First-principles data

At the GLLB-SC level, a sheet of HgSbSeS2 shows a theoretical E_gap of 2.11 eV.
At the PBEsol level, GeHfO4 (No. 11) (-1.5% uniaxial strain parallel to [100]) shows a theoretical E_gap of 4.05 eV.
At the PBE level, Ca2MnFeSi2 (No. 115) (+6.75% shear, axes [001] and [100]) shows a theoretical E_gap of 0.00 eV.
According to LDA (VWN), B2 AuMg (Pm-3m) has a theoretical E_gap of 0.00 eV.